## a-InGaZnO4 (cooling rate 3 K/ps), Ga atom (neighbours O at 1.75, 1.77 and 1.78 Å; nearest metal Ga at 3.07 Å; 2.72 Å from the defect) at an O vacancy (charge +2; the missing O was bonded to 1 Ga and 2 Zn; nearest metals Zn at 2.2 Å, Ga at 2.7 Å, Zn at 2.8 Å, Zn at 3.0 Å and Ga at 3.5 Å)
LAK ΔSCF on r2SCAN geometries results
remark: not checked against measurements; a learned potential made the glass; includes a lasting rearrangement of the glass; without the cell's charged background, about 0.2 eV higher per unit of positive charge
Ga 2p binding energy relative to the average for gallium in the defect-free film: 1.04 eV

## 4H-SiC, hydrogen interstitial neighboring a gallium dopant on a silicon site (H_i–Ga_Si), 4H polytype, charge 0, on the Si site with 4 C at 1.89 to 1.90 Å, atom: Ga with 1 H at 1.70 Å and 4 C at 1.92 to 2.45 Å, part of the defect
HSE06 ΔSCF on r2SCAN geometries results
remark: such values missed their lab check, which had only other elements
Ga 2p binding energy minus that of gallium substituting for silicon in charge state -1: 1.33 eV

## amorphous Al2O3/amorphous In3GaZn2O8 heterostructure, Ga atom (bonded to 3 O at 1.78 to 1.81 Å and 1 F at 1.90 Å; bonded to the added F; 0.9 Å into the amorphous In3GaZn2O8 from the interface) at an O vacancy with added F (charge +1; 1.2 Å into the amorphous In3GaZn2O8 from the interface) in a stack
r2SCAN ΔSCF on HSE06 geometries results
remark: atoms' shifts narrowly missed their lab check; one small model of the interface
Ga 2p core-level shift with respect to the mean binding energy in the interior of a-In3GaZn2O8 without the defect: 0.37 eV

## amorphous Al2O3/amorphous InGaZnO4 heterostructure, Ga atom (bonded to 5 O at 1.85 to 2.03 Å; 3.6 Å from the defect's centre; 2.3 Å into the amorphous InGaZnO4 from the interface) at Sn on Ga's site with added H (charge +2; 1.1 Å into the amorphous InGaZnO4 from the interface) in a stack
HSE06 ΔSCF results
remark: atoms' shifts narrowly missed their lab check; one small model of the interface; includes a wider rearrangement of the stack
change in the same atom's Ga 2p binding energy on introducing the defect: 0.60 eV

## amorphous In-Ga oxide (In:Ga = 1:2), Ga atom (with a share of the trapped electrons; neighbours O at 1.88, 1.92 and 1.93 Å; nearest metal Ga at 2.53 Å; 2.83 Å from the defect) at interstitial H (charge -1; as a hydroxyl; nearest metals Ga at 2.5 Å, Ga at 2.6 Å, In at 2.6 Å, Ga at 2.8 Å and In at 2.8 Å)
r2SCAN ΔSCF results
remark: not checked against measurements; a learned potential made the glass; metals trap two of the electrons, and in HSE06 such forms are almost never as stable as charge +1; includes a lasting rearrangement of the glass; without the cell's charged background, about 0.2 eV higher per unit of positive charge
Ga 2p binding energy relative to the average for gallium in the defect-free film: -0.21 eV

## amorphous oxide with a metal composition of In:Ga:Zn = 1:4:1, Ga atom (with a share of the trapped electrons; neighbours O at 1.88, 1.89 and 2.01 Å; nearest metal Ga at 2.43 Å; 1.48 Å from the defect) at an O vacancy (charge 0; the missing O was bonded to 3 Ga; nearest metals Ga at 1.5 Å, Ga at 1.6 Å, Ga at 2.6 Å, Ga at 3.5 Å and Zn at 3.5 Å)
HSE06 ΔSCF on r2SCAN geometries results
remark: not checked against measurements; a learned potential made the glass
Ga 2p binding energy relative to the average for gallium in the defect-free film: -0.47 eV

## amorphous Ga-Zn oxide (Ga:Zn = 5:1), Ga atom (neighbours O at 1.84, 1.89, 1.89, 1.93 and 2.23 Å; nearest metal Ga at 2.86 Å; 3.77 Å from the defect) at an O vacancy (charge +2; the missing O was bonded to 3 Ga; nearest metals Ga at 2.1 Å, Ga at 2.6 Å, Ga at 2.7 Å, Ga at 2.9 Å and Ga at 3.8 Å)
HSE06 ΔSCF on r2SCAN geometries results
remark: not checked against measurements; a learned potential made the glass; includes a lasting rearrangement of the glass; without the cell's charged background, about 0.2 eV higher per unit of positive charge
Ga 2p binding energy relative to the average for gallium in the defect-free film: 0.09 eV

## diamond-cubic Ge, gallium-vacancy complex (Vac_Ge–Ga_Ge), at the measured lattice, charge -3, atom: Ga with 3 Ge at 2.42 to 2.43 Å, part of the defect
PBEsol ΔSCF on r2SCAN geometries results
remark: such values missed their lab check, which had only other elements; one k-point can split like atoms by about 0.3 eV; less sure, as charge may have moved towards the hole
Ga 2p binding energy minus that of gallium substituting for germanium in charge state -1: 0.04 eV

## argutite (GeO2), antimony dopant on a germanium site neighboring a gallium dopant on a germanium site (Sb_Ge–Ga_Ge), charge 0, atom: Ga with 6 O at 1.90 to 1.97 Å, part of the defect
r2SCAN ΔSCF results
remark: such values missed their lab check, which had only other elements
Ga 2p binding energy minus that of gallium substituting for germanium in charge state -1: 0.43 eV
Ga 2p BE shift due to initial-state effects, relative to the Ga-on-Ge defect at q = -1: 0.43 eV
final-state component of the Ga 2p CLS (vs. Ga_Ge with q = -1): 0.00 eV

## SiO2 on the polar faces of Al0.25Ga0.75N, Ga atom (bonded to 3 N at 1.92 to 2.01 Å and 1 O at 2.06 Å; 1.6 Å from the defect's centre; 0.7 Å into the Al0.25Ga0.75N from the interface at the metal face (0001) of Al0.25Ga0.75N) at a Ga dangling bond (backed by three N) with added F (charge 0; at the interface at the metal face (0001) of Al0.25Ga0.75N) in a stack
r2SCAN ΔSCF on HSE06 geometries results
remark: atoms' shifts narrowly missed their lab check; one small model of the interface; the passivant doesn't stay bonded at the defect; the defect has rebonded away from its first site
Ga 2p BE shift (reference: mean line position inside defect-free Al0.25Ga0.75N): 0.66 eV

## Ga2O3 with an amorphous structure, Ga atom (with a share of the trapped electrons; neighbours O at 1.89, 1.90 and 1.91 Å; nearest metal Ga at 2.43 Å; 1.56 Å from the defect) at an O vacancy (charge 0; the missing O was bonded to 3 Ga; nearest metals Ga at 1.4 Å, Ga at 1.6 Å, Ga at 2.3 Å, Ga at 3.1 Å and Ga at 3.6 Å)
LAK ΔSCF on r2SCAN geometries results
remark: not checked against measurements; a learned potential made the glass
Ga 2p binding energy relative to the average for gallium in the defect-free film: -0.38 eV

## a-In-Ga-O (cation ratio In:Ga = 2:1), Ga atom (with a share of the trapped electrons; neighbours O at 1.86, 1.90, 2.04 and 2.17 Å; nearest metal In at 2.71 Å; 1.86 Å from the defect) at an O vacancy with one H 2.8 Å away (charge -1; as H on metal; the missing O was bonded to 2 In and 2 Ga; the metals nearest to the vacant site are In at 1.8 Å, Ga at 1.9 Å, In at 2.2 Å, Ga at 2.5 Å and Ga at 3.6 Å)
LAK ΔSCF on r2SCAN geometries results
remark: not checked against measurements; a learned potential made the glass; metals trap two of the electrons, and in HSE06 such forms are almost never as stable as charge +1; includes a lasting rearrangement of the glass; without the cell's charged background, about 0.2 eV higher per unit of positive charge
Ga 2p binding energy relative to the average for gallium in the defect-free film: -0.52 eV

## rutile (TiO2), gallium dopant on a titanium site neighboring a gallium dopant on a titanium site (Ga_Ti–Ga_Ti), charge -2, atom: Ga with 6 O at 1.95 to 1.99 Å, part of the defect
HSE06 ΔSCF on r2SCAN geometries results
remark: such values missed their lab check, which had only other elements
Ga 2p binding energy minus that of gallium substituting for titanium in charge state -1: -0.06 eV

## a-Ga-Zn-O (cation ratio Ga:Zn = 1:5), Ga atom (with a share of the trapped electrons; neighbours O at 1.87, 1.91 and 1.96 Å; nearest metal Zn at 2.48 Å; 4.16 Å from the defect) at interstitial H (charge -1; as a hydroxyl; nearest metals Zn at 2.4 Å, Zn at 2.5 Å, Zn at 2.5 Å, Zn at 2.6 Å and Ga at 2.8 Å)
LAK ΔSCF on r2SCAN geometries results
remark: not checked against measurements; a learned potential made the glass; metals trap two of the electrons, and in HSE06 such forms are almost never as stable as charge +1; includes a lasting rearrangement of the glass; without the cell's charged background, about 0.2 eV higher per unit of positive charge
Ga 2p binding energy relative to the average for gallium in the defect-free film: -0.31 eV

## amorphous oxide with a metal composition of In:Ga:Zn = 3:2:1, Ga atom (neighbours O at 1.98, 2.01, 2.03, 2.07 and 2.32 Å; H at 1.59 Å; nearest metal In at 3.20 Å; 1.59 Å from the defect) at interstitial H (charge -1; as H on metal; nearest metals Ga at 1.6 Å, Ga at 2.9 Å, In at 3.0 Å, Zn at 3.5 Å and Ga at 3.5 Å)
HSE06 ΔSCF on r2SCAN geometries results
remark: not checked against measurements; a learned potential made the glass; usually not the lowest form at this charge; without the cell's charged background, about 0.2 eV higher per unit of positive charge
Ga 2p binding energy relative to the average for gallium in the defect-free film: -0.48 eV

## alpha-quartz SiO2, magnesium dopant on a silicon site neighboring a gallium dopant on a silicon site (Mg_Si–Ga_Si), charge -1, atom: Ga with 4 O at 1.77 to 1.97 Å, part of the defect
r2SCAN ΔSCF results
remark: such values missed their lab check, which had only other elements
Ga 2p binding energy minus that of gallium substituting for silicon in charge state -1: 0.89 eV
Ga 2p BE shift due to initial-state effects, relative to the Ga-on-Si defect at q = -1: 1.01 eV
final-state component of the Ga 2p CLS (vs. Ga_Si with q = -1): -0.12 eV